Simulation summary

Crystal & Space group & Functional & Remark & E$_{f}$ [eV/atom] \\
\hline
Ba2 In4 Sn1 Zn3 & P$\bar{4}$m2 & r2SCAN+SOC & - & -0.4 \\
Bi1 S3 Sb2 Sc1 Te3 & Pm & DFT (LDA) & doubtful: it includes the strain energy of another functional's geometry & -0.6 \\
As3 Sc8 Se4 & C2/m & DFT-PBEsol & - & -1.5 \\
C3 W2 Zr2 & R$\bar{3}$m & PET-OMat-S (machine-learned potential) & - & -0.5 \\
F6 Fe1 Li1 Ra1 & P312 & DFT (r2SCAN) & - & -3.3 \\
Sc2ZnAl2 & P4/mbm & hybrid DFT (HSE06) & doubtful: it includes the strain energy of another functional's geometry & -0.4 \\
Co3RhTe4Br4 & R3m & r2SCAN+rVV10 & - & -0.5 \\
In6 Ni1 Rh5 & P2/m & DFT-PBEsol & - & -0.4 \\